Simulation summary

With MACE-MPA-0 (machine-learned potential), we obtain for the (11-20) surface plane of W-Ru-Ir-Cu compound W2RuIr4Cu [P3m1, #156] (6.8 Å thick) a γ_surf of 2.77 J/m^2.

With HSE, we obtain for the (100) surface plane of Ru-Ir compound RuIr4 [I4/m, #87] (6.0 Å thick) a calculated energy gap of 0.00 eV.

Calculations on a Cd-for-Ag substitution in W-Ag compound W4Ag [I4/m, #87] (site fraction 1/5) with BEEF-vdW yield a DOS within ~0.4 eV of E_F of 0.807 states/eV per atom.

Calculations on the (010) surface plane of Ca5As4P4 [C2/m, #12] (12.1 Å thick) with HSE yield a mean nearest-neighbor separation of 2.497 Å, a film thickness (nucleus to nucleus) of 10.12 Å and a minimum interatomic distance of 2.180 Å.

With GGA-PBEsol, we obtain for the (010) surface plane of Y3RhPd2In2Sn [Amm2, #38] (6.6 Å thick) a γ_surf of 1.50 J/m^2.

Calculations on the (110) surface of Sc3In2Te6 [C2/m] (17.8 Å film) with r²SCAN yield a DOS within ~0.2 eV of E_F of 0.235 states/eV per atom.

With r²SCAN+SOC, we obtain for the (100) surface plane of Au-Al compound AuAl [P4/nmm, #129] (10.6 Å thick) a γ_surf of 1.12 J/m^2.

With r²SCAN, we obtain for the neutral P vacancy in Ga4N2PAs [Pm, #6] (calculated in a cell of 32 atoms) a DOS within ~0.4 eV of E_F of 0.102 states/eV per atom.